DFT results

Q: What does r2SCAN+rVV10 give for a surface O atom (bonded to H and Si, and to Al of the adsorbate; donating an H bond to O; 0.1 Å below the adsorbate-free surface's top heavy atom) beside the adsorbed product of the step O-AlMe(OiPr)* + NH3 → O-Al(NH2)(OiPr)* + CH4 (earlier: AlMe2(OiPr) monomer binds at O-H and loses Me as CH4) on (101) face of alpha-cristobalite SiO2 carrying 4.9 hydroxyls per square nanometre as single silanols (surface coverage 0.61 nm⁻²) (remark: the product may have lower forms)?
A: The d_O-H is 0.98 angstrom, the d_O-Si is 1.69 angstrom, the O–Al(ads) bond length is 1.94 angstrom and the H···O distance of the donated hydrogen bond is 2.10 angstrom.